## InGaNAs (Pm)
PET-OMat-S (machine-learned potential) results
atomic volume: 19.4 A^3/atom